| Formula | Symmetry | Functional | Remark | E<sub>f</sub> [eV/atom] | experimental value |
|---|---|---|---|---|---|
| ScZrRuIr intermetallic | F-43m, #216 | MACE-MPA-0 (machine-learned potential) | - | -0.82 | - |
| ScPb2NbO6 | Amm2 | GGA-PBEsol | - | -2.39 | - |
| Ga<sub>7</sub>AlAs<sub>7</sub>Bi | R3m, #160 | SCAN+rVV10 | doubtful: it includes the strain energy of another functional's geometry | -0.31 | - |
| BaAu<sub>3</sub> intermetallic | R-3m, #166 | HSE | - | -0.53 | - |
| RhPt<sub>2</sub>Al<sub>2</sub> intermetallic | P-3m1, #164 | AM05 | - | -0.83 | - |
| SnTi<sub>2</sub>PbSrO<sub>8</sub> | Cm, #8 | GGA-PBEsol | - | -2.51 | - |
| Sr<sub>3</sub>Cu<sub>2</sub>Mg<sub>2</sub>P<sub>4</sub> (strontium copper magnesium phosphide) | P-3m1, #164 | r2SCAN+SOC | - | -1.04 | - |
| ordered Ga<sub>0.625</sub>Al<sub>0.375</sub>Sb | R3m, #160 | GGA-PBEsol | - | -0.12 | - |
| CsKSbH | P3m1 | r²SCAN | - | -0.39 | - |
| SnHgCu<sub>2</sub>S<sub>2</sub>Te<sub>2</sub> | Fmm2, #42 | LAK | doubtful: it includes the strain energy of another functional's geometry | -0.24 | - |
| HgCa<sub>2</sub>NSb | P4/mmm, #123 | TM | - | -0.64 | - |
| Be2SnGeP4 | I-4 | GGA-PBEsol | - | -0.24 | - |
| ordered Ba<sub>0.5</sub>Sr<sub>1.5</sub>MgSb<sub>0.5</sub>As<sub>1.5</sub> | Cm, #8 | GGA-PBEsol | - | -1.02 | - |
| ordered TaMoS<sub>3.5</sub>Se<sub>0.5</sub> | P3m1, #156 | r²SCAN | doubtful: it includes the strain energy of another functional's geometry | -1.06 | - |
| TiLaNO<sub>2</sub> | I2<sub>1</sub>2<sub>1</sub>2<sub>1</sub>, #24 | HSE | - | -2.85 | - |
| HfGe2 | Fddd | rev-vdW-DF2 | - | -0.44 | - |
| BiSn<sub>3</sub>In<sub>2</sub>Au<sub>4</sub>Sb<sub>2</sub> | I-42m, #121 | MS1 | - | -0.17 | - |
| Zn<sub>3</sub>GaAl intermetallic | P6<sub>3</sub>mc, #186 | SG4 | - | 0.02 | - |
| Cs2K2ZnP2 | R-3m | TPSS | doubtful: it includes the strain energy of another functional's geometry | -0.39 | - |
| NbAu<sub>2</sub> intermetallic | Immm, #71 | PET-MAD-S 1.6 (machine-learned potential) | - | -0.17 | - |
| ordered Zr<sub>0.75</sub>Ti<sub>0.25</sub>VGe | I4mm, #107 | PET-MAD-S 1.6 (machine-learned potential) | - | -0.71 | - |
| WTi<sub>3</sub>C<sub>4</sub> (tungsten titanium carbide) | Pmm2, #25 | DFT-LDA | - | -0.16 | - |
| LuZrZnCd intermetallic | I4/mmm, #139 | MS-PBEl | - | -0.24 | - |
| Sc<sub>5</sub>YN<sub>6</sub> (scandium yttrium nitride) | P-3m1, #164 | r²SCAN | - | -2.15 | - |
| Sc<sub>4</sub>ZnP<sub>4</sub>S | R3m, #160 | GGA-PBEsol | - | -0.89 | - |
| BeCd3Se2Te2 | Fmm2 | MACE-MPA-0 (machine-learned potential) | - | -0.52 | - |
| Ca<sub>3</sub>ZnAl<sub>3</sub>Ge<sub>2</sub> (calcium zinc aluminum germanide) | P-62m, #189 | r²SCAN | - | -0.51 | - |
| SnZnSe<sub>2</sub> (tin zinc selenide) | Pmmn, #59 | rVV10 | - | -0.44 | - |
| Mg2ZnBN3 | P63/mmc | PET-OMat-S (machine-learned potential) | - | -0.76 | - |
| ZrSiO4 | P63mc | MACE-MPA-0 (machine-learned potential) | - | -3.06 | ZrSiO4 (zircon, I41/amd): formation enthalpy = -2034.2 kJ/mol, or -3.5138 eV/atom (298.15 K) |
| CoRuAu<sub>2</sub> intermetallic | I-4m2, #119 | SevenNet-0 (machine-learned potential) | doubtful: it relaxed to a cell whose proportions differ from the given one's by over 8% | 0.45 | - |
| ZrTiAg intermetallic | I4mm, #107 | r2SCAN+SOC | - | -0.06 | - |